DFT results

wurtzite GaN doped with Sc (50% of all cation sites), with the dopants filling adjacent c-planes in sequence (Ga24Sc24N48 supercell, zero stress, monodomain) was studied in HSE06 hybrid DFT (remark: not checked against measurements), where its piezoelectric constant e33 equals 1.18 C/m2, its piezoelectric constant e31 equals -0.36 C/m2, its piezoelectric constant e15 equals -0.29 C/m2 and its effective piezoelectric stress coefficient e31,f of a clamped film equals -0.92 C/m2.